GGA-PBEsol gives Ga3Al4As7 [R3m] a mean electron effective mass of 0.07 electron masses.
HSE06 gives MgTaN2 [No. 166] a bulk modulus of 240 GPa.